Computed values

α-Al$_2$O$_3$, carbon-for-aluminum substitution, charge +3, spin 1, about C1 symmetry, nucleus: Al with 6 O at 1.84 to 2.03 Å, 2.0 Å from the atom with the most spin
functional: HSE06 hybrid DFT
remark: the isotropic part lacks core polarization
principal ²⁷Al hyperfine coupling of smallest magnitude: -10.1 MHz
intermediate-magnitude principal component of A(²⁷Al): -10.5 MHz
largest-magnitude principal value of the ²⁷Al hyperfine tensor: -11.6 MHz